We ran r2SCAN on FePSe (space group P2₁/c, No. 14) (uniaxially strained by +0.75% along [001]) and found that its calculated smallest direct gap is 0.648 eV.
We ran r2SCAN+D3(BJ) on ordered BBr₁.₅I₁.₅ (space group Pm, No. 6) (pressurized to 6 GPa) and found that its calculated smallest direct gap is 2.618 eV.
When Ag₂MgSiO₄ (space group I4̄, No. 82) is calculated with WC, the calculated smallest direct gap is 1.010 eV.
When Ba4Cu4TeSSe4 (space group P-1) is calculated with HSE06, the calculated smallest direct gap is 1.813 eV.
We ran DD-PBE0 on C₁₆H₂₂Br₆F₂Sb₂Sn (space group P1̄, No. 2) and found that its calculated smallest direct gap is 3.470 eV.
We ran HSE06 on ordered Mg₂Zn₀.₅Hg₀.₅As₂ (space group P3m1, No. 156) (uniaxially strained by -3% along [0001]) and found that its calculated smallest direct gap is 0.837 eV, its median energy of the optical transitions is 4.048 eV, its energy relative to the unstrained cell is 5.807 meV/atom and its uniaxial stress, positive in tension is -2.873 GPa.
We ran MS-PBEl on SnSiS2Se2 (space group C2/m) (remark: doubtful: the gap is so narrow that the bands may be crossed or inverted) and found that its calculated smallest direct gap is 1.126 eV.
We ran LDA on MgAl₂O₄ spinel (uniaxially strained by +1.5% along [111]) and found that its calculated smallest direct gap is 5.180 eV.
We ran MN12-SX on Te₄As₃PSe₂ (space group Cm, No. 8) (keeping the Te₄As₃PS₂ lattice) and found that its calculated smallest direct gap is 0.755 eV.
We ran PBEsol+D3 on C₁₆H₁₄IN₃S₂ (space group P1, No. 1) (pressurized to 3 GPa) and found that its calculated smallest direct gap is 2.503 eV.
We ran HSE06 on LiNbO3-type ZnGeO₃ and found that its calculated smallest direct gap is 3.698 eV and its hole mass (harmonic mean over directions) is 2.758 m_e.
When CsK5P2 (space group P3m1) is calculated with LDA, the calculated smallest direct gap is 0.450 eV.
When C₁₂H₄Cl₄S₄ (space group P2₁/c, No. 14) (pressurized to 1 GPa) is calculated with HSE06+D3(BJ), the calculated smallest direct gap is 3.210 eV.
We ran HSE06 on ordered Ga₀.₅Al₀.₅B₃N₄ (space group Pmm2, No. 25) (pressurized to 1 GPa) and found that its calculated smallest direct gap is 3.675 eV.
We ran WC on IrF₃ (space group R3̄c, No. 167) and found that its calculated smallest direct gap is 1.258 eV.
In the lab, Mg0.4Zn0.6O (alloy, wurtzite, P63mc) shows an optical gap of 4.35 eV (film, 298 K, approximate, excitonic absorption edge, barrier layers, optical transmittance). We ran revTPSS on ordered Mg₀.₄Zn₀.₆O (space group Imm2, No. 44) (under biaxial strain of -4.5% in the (001) plane) and found that its calculated smallest direct gap is 1.496 eV.
We ran SCAN+rVV10 on Cd₂Pb₃O₈ (space group C2/m, No. 12) (keeping the Cd₂Sn₃O₈ lattice) and found that its calculated smallest direct gap is 0.727 eV.
We ran HSE06 on MgPb₃Sn₂Se₆ (space group P3m1, No. 156) (uniaxially strained by -2% along [112̄0]) (remark: doubtful: the gap is so narrow that the bands may be crossed or inverted) and found that its calculated smallest direct gap is 0.370 eV.
When K₂GeCl₆ (space group I4/m, No. 87) is calculated with HSE06, the calculated smallest direct gap is 3.379 eV.
We ran HSE06 on In3Ga2N5 (space group I-4m2) and found that its calculated smallest direct gap is 1.144 eV.
When Sr₂CaSe₃ (space group Cmcm, No. 63) ([001], [010] shear strain component = +2.25%) is calculated with HSE06, the calculated smallest direct gap is 2.747 eV, the hole mass (harmonic mean over directions) is 0.387 m_e, the energy relative to the unstrained cell is 1.019 meV/atom and the shear stress is 0.493 GPa.
When Al₂NP (space group R3m, No. 160) (pressurized to 2 GPa) is calculated with LC-ωPBE (remark: doubtful), the calculated smallest direct gap is 5.315 eV.
We ran HSE06 on BeCd₃S₄ (space group I4̄2m, No. 121) (uniaxial ε_[110] = +2%, ε⊥ = 0) and found that its calculated smallest direct gap is 2.618 eV, its hole mass (harmonic mean over directions) is 0.456 m_e, its energy relative to the unstrained cell is 2.570 meV/atom and its uniaxial stress, positive in tension is 2.114 GPa.
When C₁₀H₈BrN₃O₂ (space group P2₁/m, No. 11) (under biaxial strain of +2% in the (001) plane) is calculated with r2SCAN+D3(BJ), the calculated smallest direct gap is 2.622 eV.
When Ba₃HfMn₂O₉ (space group P3m1, No. 156) is calculated with r2SCAN, the calculated smallest direct gap is 1.828 eV.
We ran B3LYP on MgHg₂Se₃ (space group Cc, No. 9) and found that its calculated smallest direct gap is 1.222 eV.
We ran LDA on C12H12N2Te2 (space group P-1) (at 8 GPa) and found that its calculated smallest direct gap is 0.921 eV.
When CaTiIrGa (space group F-43m) is calculated with HSE06, the calculated smallest direct gap is 2.057 eV and the hole mass (harmonic mean over directions) is 0.849 m_e.
When CdHg₂S₃ (space group Cc, No. 9) is calculated with r2SCAN0, the calculated smallest direct gap is 1.691 eV and the median energy of the optical transitions is 6.345 eV.
We ran HSE06 on Ga₆AsP₅ (space group C222, No. 21) (uniaxially strained by -0.8% along [010]) and found that its calculated smallest direct gap is 2.168 eV.
When ordered Hf₀.₂₅Zr₀.₇₅S₂ (space group C2/m, No. 12) ([010], [100] shear strain component = +1.8%) is calculated with HSE06@PBE, the calculated smallest direct gap is 1.952 eV.
When CaGeBr₆ (space group Fm3̄m, No. 225) (keeping the SrGeBr₆ lattice) is calculated with evGW0@r2SCAN, the calculated smallest direct gap is 2.320 eV.